First-principles data

Q: What does DFT-PBEsol give for antifluorite Li2O (+3.6% biaxial strain in the (110) plane)?
A: The energy relative to the unstrained cell is 10.45 meV/atom and the mean in-plane stress, positive in tension is 6.086 GPa.

Task: estimate the SevenNet-l3i5 (machine-learned potential) result for Pt5HgP (P4/mmm) (+1.2% biaxial strain in the (001) plane).
Answer: energy relative to the unstrained cell 3.699 meV/atom and mean in-plane stress, positive in tension 2.956 GPa